Relaxed structures from a DFT study of an adatom of Mn on free-standing monolayer 2H-WS2

They can include metastable forms and reference structures, such as a clean host or a free molecule. Learned potentials proposed many of the starting structures, and made any amorphous part.

A slab (MnS72W36, charge -1, net moment 4 μB), relaxed in HSE06:
109
Lattice="18.9535 0 0 -9.4768 16.4142 0 0 0 19" pbc="T T F"
S 0 1.819 6.619
S 3.157 1.822 6.612
S 6.318 1.824 6.605
S 9.476 1.824 6.603
S 12.636 1.823 6.605
S 15.797 1.823 6.612
S -1.58 4.554 6.61
S 1.581 4.555 6.61
S 4.738 4.56 6.605
S 7.897 4.559 6.603
S 11.057 4.559 6.603
S 14.215 4.56 6.605
S -3.158 7.294 6.605
S 0 7.293 6.606
S 3.158 7.293 6.605
S 6.319 7.295 6.603
S 9.477 7.296 6.603
S 12.635 7.295 6.603
S -4.74 10.032 6.605
S -1.58 10.03 6.604
S 1.581 10.03 6.604
S 4.739 10.032 6.605
S 7.897 10.031 6.605
S 11.057 10.031 6.605
S -6.322 12.768 6.61
S -3.16 12.768 6.606
S 0 12.768 6.604
S 3.161 12.767 6.606
S 6.323 12.769 6.61
S 9.477 12.769 6.612
S -7.902 15.505 6.619
S -4.743 15.506 6.61
S -1.581 15.502 6.605
S 1.581 15.503 6.605
S 4.742 15.506 6.61
S 7.902 15.505 6.619
W 0 0 8.181
W 3.159 0.003 8.169
W 6.319 0.001 8.161
W 9.477 0 8.159
W 12.635 0.001 8.162
W 15.794 0.003 8.169
W 1.582 2.734 8.169
W 4.741 2.737 8.162
W 7.898 2.736 8.159
W 11.056 2.736 8.159
W 14.213 2.737 8.162
W 17.371 2.734 8.169
W -3.16 5.472 8.161
W 0 5.47 8.163
W 3.16 5.472 8.162
W 6.319 5.472 8.159
W 9.477 5.471 8.158
W 12.635 5.472 8.159
W -4.739 8.207 8.159
W -1.579 8.207 8.16
W 1.58 8.207 8.16
W 4.739 8.207 8.159
W 7.897 8.206 8.159
W 11.056 8.206 8.159
W -6.318 10.942 8.161
W -3.159 10.943 8.16
W 0 10.943 8.159
W 3.159 10.943 8.16
W 6.318 10.942 8.162
W 9.477 10.94 8.162
W -4.739 13.679 8.163
W -1.58 13.679 8.16
W 1.58 13.679 8.16
W 4.74 13.679 8.164
W 7.9 13.677 8.169
W 11.054 13.677 8.169
S 0 1.831 9.732
S 3.166 1.827 9.725
S 6.322 1.825 9.716
S 9.477 1.825 9.714
S 12.632 1.825 9.716
S 15.788 1.828 9.725
S -1.582 4.563 9.72
S 1.582 4.563 9.72
S 4.741 4.562 9.716
S 7.898 4.559 9.714
S 11.056 4.56 9.714
S 14.212 4.562 9.716
S -3.159 7.296 9.715
S 0 7.297 9.716
S 3.159 7.296 9.715
S 6.319 7.295 9.714
S 9.477 7.295 9.714
S 12.635 7.294 9.714
S -4.738 10.03 9.715
S -1.58 10.03 9.714
S 1.58 10.031 9.714
S 4.738 10.031 9.715
S 7.897 10.027 9.716
S 11.057 10.027 9.716
S -6.316 12.762 9.72
S -3.157 12.766 9.716
S 0 12.767 9.714
S 3.157 12.765 9.716
S 6.317 12.763 9.72
S 9.477 12.759 9.724
S -7.891 15.499 9.732
S -4.734 15.503 9.72
S -1.579 15.502 9.715
S 1.579 15.502 9.715
S 4.734 15.503 9.72
S 7.891 15.499 9.732
Mn 18.948 0.002 12.397

A slab (MnS72W36, charge +2, net moment 5 μB), relaxed in rev-vdW-DF2:
109
Lattice="19.0394 0 0 -9.5197 16.4886 0 0 0 19" pbc="T T F"
S 3.175 1.833 7.237
S 6.345 1.835 7.217
S 9.52 1.835 7.206
S 12.694 1.835 7.217
S 15.864 1.833 7.237
S -1.591 4.57 7.232
S 1.59 4.57 7.232
S 4.762 4.577 7.217
S 7.934 4.58 7.205
S 11.106 4.58 7.205
S 14.277 4.577 7.217
S -3.175 7.325 7.21
S 0 7.319 7.214
S 3.175 7.325 7.21
S 6.349 7.327 7.206
S 9.52 7.327 7.205
S 12.69 7.327 7.206
S -4.764 10.076 7.21
S -1.589 10.075 7.206
S 1.589 10.075 7.206
S 4.764 10.076 7.21
S 7.936 10.075 7.217
S 11.103 10.075 7.217
S -6.357 12.826 7.232
S -3.181 12.829 7.214
S 0 12.827 7.206
S 3.181 12.829 7.214
S 6.357 12.826 7.232
S 9.52 12.822 7.237
S -4.767 15.581 7.232
S -1.589 15.576 7.21
S 1.588 15.576 7.21
S 4.766 15.581 7.232
S 0 1.829 7.269
S -7.936 15.574 7.269
S 7.936 15.574 7.269
W 0 0 8.834
W 3.19 0.016 8.827
W 6.354 0.004 8.796
W 9.52 0.003 8.784
W 12.685 0.004 8.796
W 15.849 0.016 8.827
W 1.609 2.755 8.827
W 4.77 2.754 8.805
W 7.937 2.752 8.786
W 11.102 2.752 8.786
W 14.269 2.754 8.805
W 17.43 2.755 8.827
W 0 5.494 8.802
W 3.181 5.501 8.796
W 6.352 5.497 8.786
W 9.52 5.496 8.782
W 12.687 5.497 8.786
W 15.858 5.501 8.796
W -1.588 8.244 8.785
W 1.588 8.244 8.785
W 4.763 8.242 8.784
W 7.934 8.239 8.786
W 11.105 8.239 8.786
W 14.276 8.242 8.784
W -3.175 10.991 8.785
W 0 10.992 8.78
W 3.174 10.991 8.785
W 6.346 10.983 8.796
W 9.52 10.98 8.805
W 12.693 10.983 8.796
W -4.762 13.741 8.802
W -1.586 13.742 8.785
W 1.586 13.742 8.785
W 4.761 13.741 8.802
W 7.938 13.718 8.827
W 11.101 13.718 8.827
S 3.202 1.849 10.398
S 6.365 1.836 10.372
S 9.52 1.834 10.362
S 12.675 1.836 10.372
S 15.837 1.849 10.397
S 0 1.895 10.411
S -1.6 4.608 10.383
S 1.6 4.608 10.383
S 4.773 4.593 10.372
S 7.938 4.583 10.362
S 11.101 4.583 10.362
S 14.266 4.593 10.372
S -3.177 7.337 10.364
S 0 7.337 10.365
S 3.177 7.337 10.364
S 6.348 7.327 10.363
S 9.52 7.322 10.362
S 12.691 7.327 10.363
S -4.754 10.068 10.364
S -1.585 10.077 10.359
S 1.585 10.077 10.359
S 4.754 10.068 10.364
S 7.928 10.058 10.372
S 11.111 10.058 10.372
S -6.329 12.799 10.383
S -3.166 12.82 10.365
S 0 12.822 10.359
S 3.166 12.82 10.365
S 6.329 12.799 10.383
S 9.52 12.79 10.398
S -7.878 15.54 10.411
S 7.878 15.54 10.411
S -4.729 15.57 10.383
S -1.577 15.571 10.364
S 1.577 15.571 10.364
S 4.729 15.57 10.383
Mn 19.038 -0.002 11.795

A slab (MnS72W36, charge +1, net moment 6 μB), relaxed in rev-vdW-DF2:
109
Lattice="19.0394 0 0 -9.5197 16.4886 0 0 0 19" pbc="T T F"
S 9.521 1.833 7.048
S 7.933 4.58 7.047
S 11.106 4.58 7.047
S 6.347 7.327 7.048
S 9.519 7.327 7.047
S 12.692 7.328 7.048
S -1.588 10.076 7.049
S 1.588 10.076 7.049
S 0.001 12.827 7.049
S 0.001 1.827 7.088
S 3.174 1.832 7.066
S 6.347 1.833 7.053
S 12.695 1.834 7.054
S 15.867 1.833 7.066
S -1.589 4.573 7.064
S 1.589 4.573 7.063
S 4.761 4.579 7.053
S 14.279 4.579 7.054
S -3.174 7.327 7.051
S 0 7.322 7.054
S 3.174 7.326 7.051
S -4.762 10.077 7.051
S 4.762 10.077 7.051
S 7.934 10.075 7.053
S 11.104 10.075 7.054
S -6.354 12.826 7.063
S -3.178 12.828 7.054
S 3.18 12.829 7.054
S 6.355 12.826 7.063
S 9.52 12.823 7.066
S -7.938 15.575 7.088
S -4.765 15.578 7.063
S -1.587 15.575 7.051
S 1.589 15.575 7.051
S 4.767 15.579 7.064
S 7.939 15.575 7.088
W 3.184 0.012 8.649
W 6.351 0.003 8.632
W 9.521 0.002 8.625
W 12.69 0.003 8.632
W 15.858 0.013 8.649
W 7.936 2.75 8.625
W 1.603 2.751 8.649
W 4.768 2.752 8.636
W 11.105 2.75 8.626
W 14.273 2.753 8.636
W 17.438 2.751 8.649
W 0 5.494 8.636
W 3.178 5.498 8.632
W 6.349 5.496 8.625
W 9.52 5.495 8.623
W 12.69 5.497 8.626
W 15.862 5.499 8.632
W -1.588 8.244 8.626
W 1.588 8.244 8.626
W 4.761 8.243 8.625
W 7.933 8.24 8.625
W 11.105 8.241 8.626
W 14.278 8.244 8.625
W -3.175 10.992 8.626
W 0 10.993 8.624
W 3.175 10.992 8.626
W 6.347 10.987 8.632
W 9.519 10.983 8.636
W 12.692 10.987 8.632
W -4.762 13.742 8.636
W -1.586 13.742 8.626
W 1.588 13.742 8.626
W 4.763 13.742 8.636
W 7.939 13.726 8.649
W 11.101 13.725 8.649
W 0.001 0 8.664
S 3.195 1.844 10.226
S 6.358 1.835 10.207
S 9.521 1.834 10.202
S 12.684 1.836 10.208
S 15.846 1.845 10.227
S 0.001 1.868 10.236
S -1.594 4.595 10.215
S 1.595 4.595 10.214
S 4.768 4.587 10.207
S 7.936 4.581 10.201
S 11.104 4.582 10.201
S 14.271 4.588 10.208
S -3.176 7.333 10.204
S 0 7.333 10.204
S 3.175 7.333 10.203
S 6.347 7.327 10.202
S 9.519 7.324 10.201
S 12.691 7.328 10.202
S -4.757 10.072 10.204
S -1.586 10.077 10.2
S 1.586 10.077 10.2
S 4.757 10.072 10.203
S 7.931 10.064 10.207
S 11.108 10.065 10.207
S -6.338 12.81 10.214
S -3.17 12.823 10.204
S 0.001 12.824 10.2
S 3.171 12.823 10.204
S 6.338 12.81 10.215
S 9.52 12.8 10.226
S -7.902 15.554 10.235
S -4.743 15.572 10.214
S -1.581 15.573 10.204
S 1.583 15.573 10.204
S 4.745 15.573 10.214
S 7.903 15.554 10.236
Mn 0.002 -0.001 11.953

A slab (MnS72W36, net moment 5 μB), relaxed in r2SCAN+rVV10:
109
Lattice="19.0199 0 0 -9.5099 16.4717 0 0 0 19" pbc="T T F"
S -0.001 1.814 7.125
S 3.173 1.832 7.084
S 6.34 1.832 7.078
S 9.51 1.83 7.069
S 12.68 1.832 7.078
S 15.848 1.832 7.085
S -1.585 4.564 7.09
S 1.586 4.563 7.091
S 4.757 4.574 7.078
S 7.925 4.576 7.069
S 11.095 4.576 7.069
S 14.263 4.574 7.078
S -3.17 7.319 7.074
S 0 7.315 7.075
S 3.17 7.319 7.074
S 6.34 7.321 7.069
S 9.51 7.32 7.069
S 12.68 7.321 7.069
S -4.756 10.067 7.074
S -1.586 10.065 7.071
S 1.586 10.065 7.071
S 4.756 10.067 7.074
S 7.927 10.065 7.078
S 11.093 10.065 7.078
S -6.351 12.817 7.091
S -3.175 12.814 7.075
S 0 12.812 7.071
S 3.175 12.814 7.075
S 6.351 12.817 7.09
S 9.51 12.808 7.085
S -7.939 15.564 7.124
S -4.766 15.563 7.091
S -1.587 15.557 7.074
S 1.587 15.557 7.074
S 4.765 15.563 7.09
S 7.939 15.565 7.125
W 6.345 0.002 8.641
W 9.51 0.004 8.634
W 12.675 0.002 8.641
W 4.758 2.747 8.646
W 7.931 2.748 8.634
W 11.089 2.748 8.634
W 14.263 2.747 8.646
W 0 5.492 8.647
W 3.174 5.494 8.641
W 6.345 5.495 8.634
W 9.51 5.491 8.632
W 12.674 5.495 8.634
W 15.846 5.494 8.641
W -1.583 8.236 8.635
W 1.583 8.236 8.635
W 4.758 8.234 8.634
W 7.924 8.229 8.634
W 11.096 8.229 8.634
W 14.262 8.234 8.634
W -3.169 10.983 8.635
W 0 10.981 8.633
W 3.169 10.982 8.635
W 6.339 10.976 8.641
W 9.51 10.978 8.646
W 12.681 10.976 8.641
W -4.753 13.725 8.647
W -1.586 13.725 8.635
W 1.586 13.725 8.635
W 4.753 13.726 8.647
W 0 0 8.706
W 3.178 0.026 8.661
W 15.84 0.025 8.662
W 1.612 2.739 8.661
W 17.408 2.741 8.662
W 7.943 13.706 8.661
W 11.077 13.706 8.661
S 3.196 1.845 10.234
S 6.352 1.834 10.202
S 9.51 1.831 10.199
S 12.668 1.834 10.202
S 15.825 1.845 10.234
S -1.593 4.59 10.21
S 1.592 4.588 10.209
S 4.764 4.583 10.202
S 7.928 4.577 10.196
S 11.092 4.577 10.196
S 14.255 4.584 10.202
S -3.171 7.326 10.198
S 0 7.327 10.201
S 3.171 7.325 10.198
S 6.341 7.32 10.199
S 9.51 7.317 10.196
S 12.679 7.32 10.199
S -4.751 10.062 10.198
S -1.584 10.066 10.196
S 1.584 10.066 10.196
S 4.752 10.062 10.198
S 7.923 10.054 10.202
S 11.097 10.054 10.202
S -6.332 12.798 10.209
S -3.164 12.808 10.201
S 0 12.81 10.196
S 3.165 12.808 10.201
S 6.332 12.798 10.209
S 9.51 12.782 10.234
S 7.879 15.531 10.25
S -4.74 15.556 10.209
S -1.58 15.555 10.198
S 1.58 15.555 10.198
S 4.739 15.556 10.21
S -0.002 1.883 10.25
S -7.88 15.53 10.25
Mn -0.001 0 11.931

A slab (MnS72W36, net moment 5 μB), relaxed in rev-vdW-DF2:
109
Lattice="19.0394 0 0 -9.5197 16.4886 0 0 0 19" pbc="T T F"
S 6.347 7.326 7.15
S 9.52 7.325 7.148
S 12.693 7.326 7.15
S -4.76 10.077 7.15
S 4.76 10.077 7.15
S 7.934 10.075 7.15
S 11.105 10.075 7.15
S 9.52 12.817 7.144
S 0 1.826 7.177
S 3.173 1.828 7.164
S 6.345 1.831 7.159
S 9.52 1.83 7.155
S 12.694 1.831 7.159
S 15.866 1.828 7.164
S -1.589 4.574 7.16
S 1.589 4.574 7.16
S 4.761 4.576 7.155
S 7.933 4.577 7.152
S 11.106 4.577 7.152
S 14.278 4.576 7.155
S -3.174 7.327 7.151
S 0 7.325 7.153
S 3.174 7.327 7.151
S -1.587 10.077 7.152
S 1.587 10.077 7.152
S -6.351 12.827 7.157
S -3.179 12.829 7.158
S 0 12.827 7.155
S 3.179 12.829 7.158
S 6.351 12.826 7.157
S -7.944 15.579 7.178
S -4.766 15.578 7.165
S -1.589 15.574 7.158
S 1.589 15.574 7.158
S 4.766 15.578 7.165
S 7.944 15.579 7.178
W 3.173 0.005 8.745
W 6.348 0.001 8.736
W 9.52 0 8.733
W 12.692 0.001 8.736
W 15.866 0.005 8.745
W 1.597 2.747 8.742
W 4.763 2.749 8.736
W 7.935 2.748 8.731
W 11.105 2.748 8.731
W 14.276 2.749 8.736
W 17.442 2.747 8.742
W 0 5.496 8.733
W 3.178 5.498 8.73
W 6.348 5.495 8.727
W 9.52 5.495 8.726
W 12.691 5.495 8.727
W 15.862 5.498 8.73
W -4.761 8.245 8.725
W -1.587 8.244 8.727
W 1.587 8.244 8.727
W 4.761 8.245 8.725
W 7.934 8.241 8.724
W 11.105 8.241 8.724
W -3.174 10.992 8.728
W 0 10.993 8.728
W 3.174 10.992 8.728
W 6.347 10.988 8.726
W 9.52 10.989 8.728
W 12.692 10.988 8.726
W -4.767 13.745 8.735
W -1.587 13.741 8.732
W 1.587 13.741 8.732
W 4.767 13.745 8.735
W 7.955 13.727 8.731
W 11.084 13.727 8.731
W 0 0.003 8.76
S 3.183 1.836 10.325
S 6.351 1.834 10.31
S 9.52 1.833 10.308
S 12.688 1.834 10.31
S 15.856 1.835 10.325
S 0 1.881 10.343
S -1.593 4.592 10.309
S 1.593 4.592 10.309
S 4.764 4.584 10.307
S 7.935 4.582 10.304
S 11.104 4.582 10.304
S 14.275 4.584 10.307
S -3.175 7.332 10.302
S 0 7.331 10.304
S 3.175 7.332 10.302
S 6.348 7.328 10.301
S 9.52 7.327 10.3
S 12.691 7.328 10.301
S -4.761 10.075 10.302
S -1.587 10.076 10.303
S 1.587 10.076 10.303
S 4.761 10.075 10.302
S 7.933 10.071 10.302
S 11.106 10.071 10.302
S -6.353 12.815 10.305
S -3.176 12.823 10.305
S 0 12.822 10.307
S 3.176 12.823 10.305
S 6.353 12.815 10.305
S 9.52 12.81 10.325
S -4.755 15.572 10.317
S -1.585 15.571 10.309
S 1.585 15.571 10.309
S 4.754 15.572 10.317
S -7.93 15.547 10.364
S 7.93 15.547 10.364
Mn 9.517 16.45 11.856
